DFT results

| compound | symmetry | theory | interband contribution to ε2 at 0.5 eV | interband contribution to ε2 at 0.75 eV | interband contribution to ε2 at 1 eV | interband contribution to ε2 at 1.25 eV | interband contribution to ε2 at 1.5 eV | interband contribution to ε2 at 2 eV |
|---|---|---|---|---|---|---|---|---|
| hexagonal La₂Pd₂GeBi | P6̄m2 | r2SCAN | 30 | 16 | 24 | 26 | 27 | 9.0 |